First-principles data

NH3* on Ru(0001) bearing 1.9 pre-adsorbed N,N′-dimethylacetamidinate (Me-amd) ligands per nm² (1.59 nm² cell, Me-amd: N,N'-dimethylacetamidinate) was studied in RPBE//rev-vdW-DF2 (remark: the same calculation in rev-vdW-DF2 missed its lab check on clean surfaces; the clean surface's cell may differ in width), where its change in adsorption energy from the clean surface (positive if weaker) equals 0.38 eV.